At the GGA-PBEsol level, Ti2 cluster on Mo(110) (lowest form found, unreacted with the surface) (remark: the same calculation in r2SCAN+rVV10 missed its lab check) shows an Eb = [n E_adatom/slab − E_cluster/slab − (n − 1) E_slab]/n of 0.20 eV, an E_(N−1) + E1 − EN (adsorbed clusters and isolated adatom) of 0.39 eV, an E/atom above the bulk metal of -0.02 eV and a per-atom atomization energy of the supported cluster, to free atoms and the bare surface of 5.84 eV. At the GGA-PBEsol level, a 5-atom Pd cluster on α-cristobalite SiO2(101) with 4.9 single silanols per nm² (lowest form found, unreacted with the surface) (remark: the same calculation in r2SCAN+rVV10 missed its lab check; may include a change of the surface itself; a cluster changed between flat and heaped in this method; the flat form isn't level) shows an Eb = [n E_adatom/slab − E_cluster/slab − (n − 1) E_slab]/n of 0.78 eV, an E_(N−1) + E1 − EN (adsorbed clusters and isolated adatom) of 1.23 eV, an E/atom above the bulk metal of 2.07 eV and a per-atom atomization energy of the supported cluster, to free atoms and the bare surface of 2.38 eV. At the rev-vdW-DF2 level, a 5-atom Bi cluster on bare α-Al2O3(0001) (lowest form found, unreacted with the surface) (remark: the same calculation in r2SCAN+rVV10 missed its lab check) shows an Eb = [n E_adatom/slab − E_cluster/slab − (n − 1) E_slab]/n of 1.33 eV, an E_(N−1) + E1 − EN (adsorbed clusters and isolated adatom) of 0.93 eV, a per-atom atomization energy of the supported cluster, to free atoms and the bare surface of 2.43 eV and a fragmentation energy into adsorbed clusters of 3 and 2 atoms of 0.97 eV. At the r2SCAN+rVV10 level, a supported Ni_2 cluster on θ-TaN(0001) terminated by a complete NH layer at the next N positions (lowest form found, unreacted with the surface) (remark: this method missed its lab check; rests on an intact structure that is metastable against reacting with the surface; the program warned about an electronic state; the slab's magnetism may be an artefact; an idealized termination) shows an Eb = [n E_adatom/slab − E_cluster/slab − (n − 1) E_slab]/n of -0.23 eV, an E_(N−1) + E1 − EN (adsorbed clusters and isolated adatom) of -0.45 eV, an E/atom above the bulk metal of 2.43 eV and a per-atom atomization energy of the supported cluster, to free atoms and the bare surface of 2.42 eV. According to RPBE, Au_5 cluster on the clean ZrN(100) surface (lowest form found, unreacted with the surface) (remark: the same calculation in r2SCAN+rVV10 missed its lab check; a larger cell may hold a lower, longer shape) has an Eb = [n E_adatom/slab − E_cluster/slab − (n − 1) E_slab]/n of -0.07 eV, an E/atom above the bulk metal of -0.11 eV, a per-atom atomization energy of the supported cluster, to free atoms and the bare surface of 2.57 eV and a fragmentation energy into adsorbed clusters of 3 and 2 atoms of 0.07 eV. At the GGA-PBEsol level, Ir_3 cluster on the clean TiN(100) surface (lowest form found, unreacted with the surface) (remark: the same calculation in r2SCAN+rVV10 missed its lab check) shows an Eb = [n E_adatom/slab − E_cluster/slab − (n − 1) E_slab]/n of 0.89 eV, an E_(N−1) + E1 − EN (adsorbed clusters and isolated adatom) of 1.49 eV, an E/atom above the bulk metal of 2.19 eV and a per-atom atomization energy of the supported cluster, to free atoms and the bare surface of 6.18 eV. According to r2SCAN+rVV10, Ni_2 cluster on the clean GaN(10-10) surface (lowest form found, unreacted with the surface) (remark: this method missed its lab check) has an Eb = [n E_adatom/slab − E_cluster/slab − (n − 1) E_slab]/n of 0.68 eV, an E_(N−1) + E1 − EN (adsorbed clusters and isolated adatom) of 1.35 eV, an E/atom above the bulk metal of 1.39 eV and a per-atom atomization energy of the supported cluster, to free atoms and the bare surface of 3.46 eV. According to r2SCAN+rVV10, Cu_4 on β-Si3N4(10-10) (4.5 NH2 nm⁻² and 4.5 NH nm⁻²) (lowest form found, unreacted with the surface) (remark: this method missed its lab check; may include a change of the surface itself) has an Eb = [n E_adatom/slab − E_cluster/slab − (n − 1) E_slab]/n of 1.20 eV, an E_(N−1) + E1 − EN (adsorbed clusters and isolated adatom) of 1.69 eV, an E/atom above the bulk metal of 1.67 eV, a per-atom atomization energy of the supported cluster, to free atoms and the bare surface of 2.47 eV and a fragmentation energy into adsorbed clusters of 2 and 2 atoms of 0.91 eV. According to GGA-PBEsol, Co5 cluster on Rh(111) (lowest form found, unreacted with the surface) (remark: the same calculation in r2SCAN+rVV10 missed its lab check) has an Eb = [n E_adatom/slab − E_cluster/slab − (n − 1) E_slab]/n of 0.62 eV, an E_(N−1) + E1 − EN (adsorbed clusters and isolated adatom) of 0.99 eV, an E/atom above the bulk metal of 0.80 eV, a per-atom atomization energy of the supported cluster, to free atoms and the bare surface of 5.02 eV and a fragmentation energy into adsorbed clusters of 3 and 2 atoms of 1.24 eV. At the HSE06+D3(BJ)//r2SCAN+rVV10 level, a 2-atom Pd cluster on monolayer WSe2 (lowest form found, unreacted with the surface) (remark: the same calculation in r2SCAN+rVV10 missed its lab check) shows an Eb = [n E_adatom/slab − E_cluster/slab − (n − 1) E_slab]/n of 0.03 eV, an E_(N−1) + E1 − EN (adsorbed clusters and isolated adatom) of 0.07 eV and a per-atom atomization energy of the supported cluster, to free atoms and the bare surface of 2.08 eV. At the r2SCAN+rVV10 level, Co_3 on bare β-Mo2N-type tetragonal W2N(001) (lowest form found, including any reaction with the surface) (remark: this method missed its lab check; it reacts with the surface, and a lower structure may well be missing; the slab's magnetism may be an artefact; its magnetic state differs between methods; the surface is metastable, as it has a lower form) shows an Eb = [n E_adatom/slab − E_cluster/slab − (n − 1) E_slab]/n of 0.09 eV and a per-atom atomization energy of the supported cluster, to free atoms and the bare surface of 5.14 eV. At the HSE06+D3(BJ)//r2SCAN+rVV10 level, Pt_4 cluster on the clean MgO(100) surface (lowest form found, unreacted with the surface) (remark: the same calculation in r2SCAN+rVV10 missed its lab check) shows an Eb = [n E_adatom/slab − E_cluster/slab − (n − 1) E_slab]/n of 1.05 eV, a per-atom atomization energy of the supported cluster, to free atoms and the bare surface of 3.63 eV and a fragmentation energy into adsorbed clusters of 2 and 2 atoms of 2.94 eV. At the GGA-PBEsol level, Al5 cluster on Ta(110) (lowest form found, unreacted with the surface) (remark: the same calculation in r2SCAN+rVV10 missed its lab check) shows an Eb = [n E_adatom/slab − E_cluster/slab − (n − 1) E_slab]/n of 0.39 eV, an E_(N−1) + E1 − EN (adsorbed clusters and isolated adatom) of 0.52 eV, an E/atom above the bulk metal of -0.46 eV, a per-atom atomization energy of the supported cluster, to free atoms and the bare surface of 4.27 eV and a fragmentation energy into adsorbed clusters of 3 and 2 atoms of 0.74 eV. According to rev-vdW-DF2, Ta_3 cluster on the bare buckled-dimer Si(100) surface in its p(2×2) cell (lowest form found, unreacted with the surface) (remark: the same calculation in r2SCAN+rVV10 missed its lab check; may include a change of the surface itself; an atom lies within the surface; rests on an intact structure that is metastable against reacting with the surface; the flat form isn't level) has an Eb = [n E_adatom/slab − E_cluster/slab − (n − 1) E_slab]/n of 0.20 eV and an E_(N−1) + E1 − EN (adsorbed clusters and isolated adatom) of 1.01 eV. According to GGA-PBEsol, Rh6 cluster on Pt(111) (lowest form found, unreacted with the surface) (remark: the same calculation in r2SCAN+rVV10 missed its lab check; its magnetic state differs between methods) has an Eb = [n E_adatom/slab − E_cluster/slab − (n − 1) E_slab]/n of 0.85 eV, an E_(N−1) + E1 − EN (adsorbed clusters and isolated adatom) of 1.33 eV, an E/atom above the bulk metal of 1.02 eV, a per-atom atomization energy of the supported cluster, to free atoms and the bare surface of 5.65 eV, a fragmentation energy into adsorbed clusters of 4 and 2 atoms of 1.77 eV and a fragmentation energy into adsorbed clusters of 3 and 3 atoms of 1.75 eV. According to GGA-PBEsol, Cu4 cluster on Ag(111) (lowest form found, unreacted with the surface) (remark: the same calculation in r2SCAN+rVV10 missed its lab check) has an Eb = [n E_adatom/slab − E_cluster/slab − (n − 1) E_slab]/n of 0.39 eV, an E_(N−1) + E1 − EN (adsorbed clusters and isolated adatom) of 0.70 eV, an E/atom above the bulk metal of 0.93 eV, a per-atom atomization energy of the supported cluster, to free atoms and the bare surface of 3.14 eV and a fragmentation energy into adsorbed clusters of 2 and 2 atoms of 1.00 eV. At the GGA-PBEsol level, a 4-atom Rh cluster on bare β-Mo2N(001) (lowest form found, unreacted with the surface) (remark: the same calculation in r2SCAN+rVV10 missed its lab check) shows an Eb = [n E_adatom/slab − E_cluster/slab − (n − 1) E_slab]/n of 0.05 eV, an E/atom above the bulk metal of 0.62 eV and a per-atom atomization energy of the supported cluster, to free atoms and the bare surface of 6.06 eV. According to GGA-PBEsol, a 4-atom Sn cluster on Cu(111) (lowest form found, unreacted with the surface) (remark: the same calculation in r2SCAN+rVV10 missed its lab check; a larger cell may hold a lower, longer shape) has an Eb = [n E_adatom/slab − E_cluster/slab − (n − 1) E_slab]/n of 0.38 eV, an E_(N−1) + E1 − EN (adsorbed clusters and isolated adatom) of 0.61 eV and a fragmentation energy into adsorbed clusters of 2 and 2 atoms of 0.76 eV. According to r2SCAN+rVV10, a 6-atom Ir cluster on a free monolayer of MoS2, with one top S in 16 missing (lowest form found, unreacted with the surface) (remark: this method missed its lab check; each separated part has a vacancy of its own) has an Eb = [n E_adatom/slab − E_cluster/slab − (n − 1) E_slab]/n of -0.21 eV, a fragmentation energy into adsorbed clusters of 4 and 2 atoms of -0.51 eV and a fragmentation energy into adsorbed clusters of 3 and 3 atoms of -0.54 eV. According to GGA-PBEsol, a 6-atom Bi cluster on bare monoclinic HfO2(-111) (lowest form found, unreacted with the surface) (remark: the same calculation in r2SCAN+rVV10 missed its lab check) has an Eb = [n E_adatom/slab − E_cluster/slab − (n − 1) E_slab]/n of 1.49 eV, an E_(N−1) + E1 − EN (adsorbed clusters and isolated adatom) of 1.76 eV, a per-atom atomization energy of the supported cluster, to free atoms and the bare surface of 2.53 eV, a fragmentation energy into adsorbed clusters of 4 and 2 atoms of 0.71 eV and a fragmentation energy into adsorbed clusters of 3 and 3 atoms of 1.17 eV. According to RPBE, Mo_3/(2×1)-O/W(110) (θ_O = 0.5 ML, O at 3-fold hollow sites) (lowest form found, including any reaction with the surface) (remark: the same calculation in r2SCAN+rVV10 missed its lab check; it reacts with the surface, and a lower structure may well be missing) has an Eb = [n E_adatom/slab − E_cluster/slab − (n − 1) E_slab]/n of 1.54 eV, an E/atom above the bulk metal of 0.72 eV and a per-atom atomization energy of the supported cluster, to free atoms and the bare surface of 4.93 eV. At the rev-vdW-DF2 level, a 2-atom Rh cluster on monolayer WS2 (lowest form found, unreacted with the surface) (remark: the same calculation in r2SCAN+rVV10 missed its lab check) shows an Eb = [n E_adatom/slab − E_cluster/slab − (n − 1) E_slab]/n of 0.37 eV, an E_(N−1) + E1 − EN (adsorbed clusters and isolated adatom) of 0.74 eV, an E/atom above the bulk metal of 2.75 eV and a per-atom atomization energy of the supported cluster, to free atoms and the bare surface of 3.36 eV. At the RPBE level, a 5-atom Ti cluster on Al(111) (lowest form found, unreacted with the surface) (remark: the same calculation in r2SCAN+rVV10 missed its lab check; a larger cell may hold a lower, longer shape; rests on an intact structure that is metastable against reacting with the surface) shows an Eb = [n E_adatom/slab − E_cluster/slab − (n − 1) E_slab]/n of 0.98 eV, an E_(N−1) + E1 − EN (adsorbed clusters and isolated adatom) of 1.18 eV, an E/atom above the bulk metal of 0.86 eV and a per-atom atomization energy of the supported cluster, to free atoms and the bare surface of 3.95 eV. At the GGA-PBEsol level, Ir4 cluster on Ru(0001) (lowest form found, unreacted with the surface) (remark: the same calculation in r2SCAN+rVV10 missed its lab check; a larger cell may hold a lower, longer shape) shows an Eb = [n E_adatom/slab − E_cluster/slab − (n − 1) E_slab]/n of 0.50 eV, an E_(N−1) + E1 − EN (adsorbed clusters and isolated adatom) of 0.81 eV, an E/atom above the bulk metal of 1.00 eV, a per-atom atomization energy of the supported cluster, to free atoms and the bare surface of 7.38 eV and a fragmentation energy into adsorbed clusters of 2 and 2 atoms of 1.05 eV. At the GGA-PBEsol level, a supported Ir_6 cluster on bare α-MoO3(010) (lowest form found, unreacted with the surface) (remark: the same calculation in r2SCAN+rVV10 missed its lab check) shows an Eb = [n E_adatom/slab − E_cluster/slab − (n − 1) E_slab]/n of 0.80 eV, an E_(N−1) + E1 − EN (adsorbed clusters and isolated adatom) of 0.85 eV, an E/atom above the bulk metal of 2.49 eV, a per-atom atomization energy of the supported cluster, to free atoms and the bare surface of 5.89 eV and a fragmentation energy into adsorbed clusters of 3 and 3 atoms of 1.72 eV. At the rev-vdW-DF2 level, a 3-atom Rh cluster on bare bixbyite In2O3(111) (lowest form found, including any reaction with the surface) (remark: the same calculation in r2SCAN+rVV10 missed its lab check; it reacts with the surface, and a lower structure may well be missing) shows an Eb = [n E_adatom/slab − E_cluster/slab − (n − 1) E_slab]/n of 0.92 eV, an E/atom above the bulk metal of 1.94 eV and a per-atom atomization energy of the supported cluster, to free atoms and the bare surface of 4.17 eV. According to GGA-PBEsol, a 6-atom silver cluster adsorbed on the hydrogen-passivated 4H-SiC(0001) surface (one H per outermost Si) (lowest form found, unreacted with the surface) (remark: the same calculation in r2SCAN+rVV10 missed its lab check; a larger cell may hold a lower, longer shape) has an Eb = [n E_adatom/slab − E_cluster/slab − (n − 1) E_slab]/n of 1.35 eV, an E_(N−1) + E1 − EN (adsorbed clusters and isolated adatom) of 2.13 eV, an E/atom above the bulk metal of 1.33 eV, a per-atom atomization energy of the supported cluster, to free atoms and the bare surface of 1.75 eV, a fragmentation energy into adsorbed clusters of 4 and 2 atoms of 1.78 eV and a fragmentation energy into adsorbed clusters of 3 and 3 atoms of 2.45 eV. According to r2SCAN+rVV10, graphene-supported Mg_2 cluster (lowest form found, unreacted with the surface) (remark: this method missed its lab check) has an Eb = [n E_adatom/slab − E_cluster/slab − (n − 1) E_slab]/n of 0.05 eV, an E_(N−1) + E1 − EN (adsorbed clusters and isolated adatom) of 0.09 eV, an E/atom above the bulk metal of 1.63 eV and a per-atom atomization energy of the supported cluster, to free atoms and the bare surface of 0.19 eV.